Simulation summary

| crystal | symmetry | theory | remark | result |
|---|---|---|---|---|
| CaCd2ZnTe4 | R3m | PET-MAD-S 1.6 (machine-learned potential) | doubtful: the cell is unstable against strain in DFT | compression modulus 36 GPa |
| SnSc4Se7 | P-3m1 | r²SCAN+rVV10 | - | effective mass of electrons 1.24 m₀ |